Q: What does PBE give for Ba3DyCrS6 (R-3c)?
A: The cell volume per atom is 25.6 Å³ per atom.

Task: estimate the LDA result for S4Se4Sn3Ti (C2/m, monoclinic).
Answer: cell volume per atom 23.2 Å³ per atom